We ran r²SCAN on a neutral Pd-on-Au antisite defect (7-fold site) in rhombohedral Ba6PdAu2Ag intermetallic in R3 (30-atom simulation cell) and found that its DOS near E_F (about ±0.4 eV) is 0.660 states/eV per atom.
We ran rev-vdW-DF2 on Fe at the Cr position in cubic CrPt7 intermetallic in Fm-3m (1 out of 4) and found that its DOS near E_F (about ±0.4 eV) is 1.358 states/eV per atom, its spin polarization ratio near the Fermi energy is 14.78 %, its total spin moment m_s of the cell is 15.65 Bohr magnetons and its largest on-site spin moment is 3.198 Bohr magnetons.
We ran r²SCAN on a neutral vacant O site in tetragonal Ba2FeBiO6 (barium iron bismuth oxide) in I4/mmm (30-atom simulation cell) (remark: not the ground state) and found that its DOS near E_F (about ±0.4 eV) is 0.098 states/eV per atom, its spin polarization ratio near the Fermi energy is 62.90 %, its total spin moment m_s of the cell is 11.03 Bohr magnetons and its largest on-site spin moment is 3.339 Bohr magnetons.
When tetragonal Mn2Fe4Pt3Ni3 intermetallic in P4mm is calculated with PBEsol, the DOS near E_F (about ±0.4 eV) is 0.951 states/eV per atom, the spin polarization ratio near the Fermi energy is -27.20 %, the G_H is 96.81 GPa, the E_VRH is 250.9 GPa, the elastic modulus C11 is 373.4 GPa and the elastic modulus C12 is 73.65 GPa.
When the (110) surface plane of tetragonal Fe4Rh5Zn intermetallic in P4/mmm (4.2 Å slab) is calculated with HSE06, the vacuum work function is 4.52 eV.
We ran HSE06 on Mg4HgSeTe4 in Imm2 and found that its V/N is 32.6 Å³ per atom.
When a neutral S-on-Se antisite defect in monoclinic Ag2HgGeS2Se2 in C2 (32-atom host supercell, chemical potentials taken from the elemental phases) is calculated with HSE06, the formation energy E_f is 0.00 eV.
When a neutral vacant Zr site (site 2 of 2) in hexagonal Zr4AlC2Sb in P-6m2 (32-atom host supercell, chemical potentials taken from the elemental phases) is calculated with PBEsol, the formation energy E_f is 5.63 eV.
We ran LDA on trigonal ZnGeSe in P3m1 and found that its DOS near E_F (about ±0.4 eV) is 0.331 states/eV per atom.
When the (110) surface plane of cubic Y2AuZn intermetallic in Fm-3m (7.5 Å slab) is calculated with r²SCAN, the vacuum work function is 3.52 eV.
We ran r2SCAN+SOC on the (100) surface of BaS3 in Aea2 (13.7 Å film) and found that its ionization energy is 4.48 eV.
When the (11-20) surface of CsRbAuCl in R3m (14.4 Å film) is calculated with sX-LDA, the theoretical band-gap energy is 2.44 eV.
When CaMg2Au2 in I4/mmm is calculated with v2-sregTM, the DOS near E_F (about ±0.4 eV) is 0.439 states/eV per atom.
We ran PBEsol on a neutral Rh-on-Ir antisite defect (next to 8 Co and 4 Ni) in tetragonal Ir2RhCo4Ni intermetallic in P4/mmm (32-atom simulation cell) (remark: doubtful) and found that its total spin moment m_s of the cell is 20.43 Bohr magnetons.
When a neutral Se-on-Hg antisite defect in orthorhombic ordered Cd0.75Hg0.25Se0.5Te0.5 in Amm2 (32-atom simulation cell) is calculated with r2SCAN+rVV10, the theoretical widest DOS gap near the Fermi level E_F is 0.767 eV and the theoretical occupied-unoccupied gap is 0.767 eV.
We ran PBEsol on the (11-20) surface of Rb2NaRhBr6 in P-3m1 (11.0 Å film) and found that its E_vac − E_CBM is 4.38 eV.